| formula | symmetry | theory | reflectance (450 nm) [%] | reflectance (550 nm) [%] | reflectance (633 nm) [%] | reflectance (650 nm) [%] |
|---|---|---|---|---|---|---|
| monoclinic platinum digermanide | #14 | r2SCAN | 46 | 45 | 49 | 51 |
| Ag4Al | I4/m | r2SCAN | 58 | 72 | 89 | 91 |
| tetragonal AgAu₄Ca₂Zn₃ | #115 | r2SCAN | 68 | 69 | 79 | 80 |
| WAl2 | P6422 | r2SCAN | 32 | 44 | 49 | 50 |
| tetragonal Pb₄Pt | #125 | r2SCAN | 61 | 62 | 71 | 72 |
| orthorhombic Ca₃Ge₅ | #63 | r2SCAN | 57 | 50 | 48 | 48 |
| BaCaZn2In2 | P-3m1 | r2SCAN | 50 | 59 | 58 | 57 |
| Y4Pd12Zn | Im-3m | r2SCAN | 53 | 57 | 55 | 55 |
| TiGeSi | C2/c | r2SCAN | 50 | 50 | 51 | 51 |
| rhombohedral Ag₄Sb₂Sr | #166 | r2SCAN | 48 | 50 | 51 | 51 |
| hexagonal S₃SeY₄ | #194 | r2SCAN | 41 | 74 | 79 | 80 |
| Zr4C2Sb | Cmcm | r2SCAN | 43 | 41 | 46 | 47 |
| Pd5Pt5Cu2 | C2/m | r2SCAN | 66 | 71 | 74 | 75 |
| hexagonal InScSr | #194 | r2SCAN | 44 | 51 | 57 | 56 |
| NpFeRh2 | P4/mmm | r2SCAN | 49 | 53 | 52 | 51 |
| WRu2Ir | Amm2 | r2SCAN | 62 | 61 | 60 | 60 |